At the r²SCAN level, hexagonal Ca3(BO3)P (P6_3/mmc) shows a volumetric mass density of 2.66 g/cm3, a formation energy ΔEcp relative to the most competing phases of -13 meV atom⁻¹ and a cohesive energy (E_coh) of 5.64 eV/atom. According to LDA, MnP-type PdSi has a volumetric mass density of 7.84 g/cm3, a formation energy ΔEcp relative to the most competing phases of -62 meV atom⁻¹ and a N(EF) of 0.25 per eV per atom. In experiments on PdSi (Pnma), the density is 7.693 g/cm³ (MnP type, X-ray density). According to r2SCAN+rVV10, orthorhombic RuMo7S16 (Amm2) has a volumetric mass density of 4.91 g/cm3, a formation energy ΔEcp relative to the most competing phases of 87 meV atom⁻¹ and a cohesive energy (E_coh) of 4.95 eV/atom. According to r2SCAN+rVV10, monoclinic In2ZrSe3 (P2_1/m) has a volumetric mass density of 5.69 g/cm3, a formation energy ΔEcp relative to the most competing phases of 39 meV atom⁻¹ and a cohesive energy (E_coh) of 4.19 eV/atom.